Computed values

Crystal & Space group & Case & Theory & Result \\
\hline
AlGa$_{2}$Sb$_{3}$ & Pmm2 & neutral antisite Al on the Ga sublattice (site 2 of 3), 24-atom cell & HSE06 & calculated largest E$_{g}$ near the Fermi energy 1.064 eV; calculated ε(lowest unoccupied) − ε(highest occupied) 1.064 eV \\
TaRb$_{2}$SCl$_{5}$ & I4mm & neutral Ta-site vacancy, 36-atom cell & SCAN+rVV10 & calculated largest E$_{g}$ near the Fermi energy 1.219 eV; calculated ε(lowest unoccupied) − ε(highest occupied) 1.219 eV \\
Mo5S6Se4 & Cm & neutral S interstitial, 30-atom cell & HSE06+D3(BJ) & calculated largest E$_{g}$ near the Fermi energy 1.288 eV; calculated ε(lowest unoccupied) − ε(highest occupied) 1.288 eV \\
In2B25P27 & I-4m2 & middle pair & HSE06 & calculated largest E$_{g}$ near the Fermi energy 1.581 eV; calculated ε(lowest unoccupied) − ε(highest occupied) 1.581 eV; defect–defect interaction energy (negative if attractive) -0.819 eV \\